Simulation summary

Crystal, Symmetry, Case, Theory, Remark, Result
(22-1) La1 Mo1 N3 surface, C2/c, -, r2SCAN, -, surface energy 1.09 J/m²
B10 Ba5 Ge1 O30 Ti4, R-3c, -, HSE06, -, calculated band gap 4.36 eV
Ni2HfZrS6, R3, -, r2SCAN+rVV10, -, energy of formation -1.19 eV per atom
Ba2Hg6Sc3CrRu4O24, R-3, -, r2SCAN+rVV10, -, largest atomic moment 2.35 μB; magnetisation 0.07 T; lead of parallel spins over the best other order -89 meV per magnetic atom
Al5 Mn2, P6_3/mmc, -, r2SCAN, -, net moment 0.00 μB per atom
Li7 Mn9 O32 Rh7, R3m, -, r2SCAN+U, -, bulk modulus 131 GPa
Mg3 Mn1 O6 V2, P2/m, -, r2SCAN+U, -, net moment 0.00 μB per atom
(121) Fe1 Li2 N2 surface, Ibam, -, PBEsol, -, surface energy 0.85 J/m²
Ag2SeO3, P21/c, (102) surface, r2SCAN+rVV10, -, surface energy 0.59 J/m²
C1 Ca1 F1 Sc1, P2/m, -, r2SCAN, the magnetic order is undecided, largest atomic moment 0.08 μB; magnetisation 0.01 T; size of the spin polarisation at Fermi level 10 %
As2 Ba1 Co1 Zn1, I-4m2, -, r2SCAN, -, density 6.15 g/cm³; energy above competing phases 83 meV/atom; cohesive energy 3.45 eV/atom; states at Fermi level 0.06 per eV per atom
Bi2 Si1 Te5, P-1, -, r2SCAN+rVV10, -, density 6.57 g/cm³; energy above competing phases 37 meV/atom; cohesive energy 2.99 eV/atom
Ta2MoC2, P4/nmm, -, r2SCAN, -, volume 12.0 Å³ per atom
Ca2 O5 Y2, P2_1/m, -, r2SCAN, -, calculated least direct gap 3.98 eV
As2 Ca1 Ge2, R-3m, -, r2SCAN, -, density 4.94 g/cm³; energy above competing phases 107 meV/atom; cohesive energy 3.59 eV/atom; states at Fermi level 0.03 per eV per atom
Fe2 Mn1 Pd1, P4/mmm, -, r2SCAN, -, largest atomic moment 4.15 μB; magnetisation 1.26 T; size of the spin polarisation at Fermi level 57 %; lead of parallel spins over the best other order -55 meV per magnetic atom
Mn2Ni2GaAs, P21/m, -, r2SCAN, -, shear modulus 42 GPa; Young's modulus 112 GPa
Cu3 In2 Sb4, Pbca, -, r2SCAN+rVV10, -, density 7.58 g/cm³; energy above competing phases 163 meV/atom; cohesive energy 3.13 eV/atom; states at Fermi level 0.42 per eV per atom
F7 Ga1 Hf1, Cmmm, -, r2SCAN+rVV10, -, energy of formation -3.45 eV per atom
(103) Mn2 Sc1 Ti4 surface, I4/mmm, -, r2SCAN, -, work function 3.66 eV
Ca2 La4 N6 Ni3, I4/mmm, -, r2SCAN, -, largest atomic moment 0.56 μB; magnetisation 0.00 T; size of the spin polarisation at Fermi level 0.00 %; lead of parallel spins over the best other order -87 meV per magnetic atom
Mg4 Ni1 O5, I4/m, -, r2SCAN+U, -, bulk modulus 174 GPa
Fe1 Mn1 O6 Sc2, R3m, -, r2SCAN+U, -, gain of a spin spiral over the lowest collinear order 10.7 meV per magnetic atom; twist of the spin spiral 369 ° per nm; period of the spin spiral 10 Å; angle from collinear of the spiral's nearest spins that turn 62 °
SrCu2F6, C2/c, -, r2SCAN, -, volume 14.0 Å³ per atom